First-principles data

| crystal | symmetry | functional | remark | threshold energy for direct absorption of 1 per micrometer [eV] | calculated onset–gap separation (E_onset − E_gap) [eV] | threshold energy for direct absorption of 10 per micrometer [eV] | α_direct at λ = 589 nm [per μm] | ideal solar cell efficiency for a 0.5 μm thick absorber with direct absorption only [%] |
|---|---|---|---|---|---|---|---|---|
| monoclinic Ca₅MnSe₆ | C2/m, monoclinic | r2SCAN+rVV10 shifted to the HSE06 gap | - | 3.70 | 0.73 | 4.23 | 0.00 | 1.0 |
| orthorhombic Li₃AgCl₄ | Pmn2₁, orthorhombic | r2SCAN shifted to the HSE06 gap | - | 5.32 | 0.13 | 6.35 | 0.00 | 0.0 |
| monoclinic C₉H₁₁NO₃S | P2₁/m, monoclinic | r2SCAN+rVV10 shifted to the HSE06 gap | - | 3.86 | 0.03 | 3.95 | 0.00 | 0.1 |
| trigonal KAlMo₂O₈ (potassium aluminum molybdate) | P3̄m1, trigonal | r2SCAN shifted to the HSE06 gap | - | 5.55 | 0.12 | 5.69 | 0.00 | 0.0 |
| triclinic Tm₂Si₂O₇ (thulium disilicate) | P1̄, triclinic | r2SCAN shifted to the HSE06 gap | 4f levels left out | 7.09 | 0.59 | 7.86 | 0.00 | 0.0 |
| MnSnOCl2 | Cmcm | r2SCAN+U+rVV10 shifted to the HSE06 gap | - | 3.87 | 0.22 | 4.00 | 0.00 | 0.1 |
| C4H4O4Pb | P21/c | r2SCAN+rVV10 shifted to the HSE06 gap | - | 4.94 | 0.22 | 5.35 | 0.00 | 0.0 |
| triclinic C₁₂H₁₆Cl₄N₂O₆Pd | P1̄, triclinic | r2SCAN+rVV10 shifted to the HSE06 gap | - | 3.13 | 0.05 | 3.31 | 0.00 | 2.9 |
| monoclinic C₁₄H₁₂CuN₈S₂ | C2/c, monoclinic | r2SCAN+rVV10 shifted to the HSE06 gap | - | 3.47 | 0.22 | 3.75 | 0.00 | 1.2 |
| rhombohedral LaBiO₃ | R3c, rhombohedral | r2SCAN shifted to the HSE06 gap | - | 4.50 | 0.11 | 4.60 | 0.00 | 0.0 |
| AgBiMo2O8 | I-4m2 | r2SCAN shifted to the HSE06 gap | - | 3.46 | 0.09 | 4.37 | 0.00 | 1.3 |
| triclinic C₃₈H₃₂F₂N₂Si₂ | P1̄, triclinic | r2SCAN+rVV10 shifted to the HSE06 gap | - | 3.18 | 0.24 | 3.23 | 0.00 | 2.3 |
| rhombohedral Rb₃NaTh₃S₈ | R3̄m, rhombohedral | r2SCAN+rVV10 shifted to the HSE06 gap | - | 3.36 | 0.26 | 3.73 | 0.00 | 1.8 |
| MnF4 | P42/mnm | r2SCAN+U+rVV10 shifted to the HSE06 gap | - | 3.88 | 0.07 | 5.30 | 0.00 | 0.1 |
| rhombohedral BaGeF₆ (barium hexafluorogermanate) | R3̄m, rhombohedral | r2SCAN shifted to the HSE06 gap | - | 9.18 | 0.61 | 9.67 | 0.00 | 0.0 |
| monoclinic LiCa₂PuO₆ | P2₁/c, monoclinic | r2SCAN shifted to the HSE06 gap | - | 3.50 | 0.34 | 3.67 | 0.00 | 1.3 |